Calculated properties

Task: estimate the r2SCAN on r2SCAN+rVV10 geometries result for a surface O atom (bonded to H and Si, and to Al of the adsorbate; donating an H bond to Cl; level with the adsorbate-free surface's top heavy atom) beside the adsorbed product of the step Al-O-H* + HfCl4 → Al-O-HfCl3* + HCl (earlier: AlMe3 monomer binds at O-H and loses Me as CH4, then H2O replaces the grafted group's Me with OH, releasing CH4 (twice)) on (101) surface of α-cristobalite SiO₂ with a single-silanol density of 4.9 nm⁻² (0.61 nm⁻² coverage) (remark: the product may have lower forms).
Answer: Bader charge on O in the ground state -1.55 e and final-state Bader charge of O, including the core-hole charge -0.91 e